| crystal | system | theory | remark | log10 of the forward rate constant in s⁻¹ (200 °C) | log10 of the forward rate constant in s⁻¹ (300 °C) | log10 of the forward rate constant in s⁻¹ (400 °C) | log10 of the reaction probability per collision from the gas (300 °C, if the layer doesn't block it) |
|---|---|---|---|---|---|---|---|
| IrF6(ads) → IrF5(ads) + F(ads) on Ir(211) at a CH3 precoverage of 6.4 nm⁻² | 1.09 nm² cell | harmonic transition-state theory on r2SCAN+rVV10//rev-vdW-DF2 | the same calculation in rev-vdW-DF2 missed its lab check on clean surfaces' barriers; may be too fast, as any rise to the separated fragments isn't counted | 9.9 | 10.4 | 10.7 | 0.0 |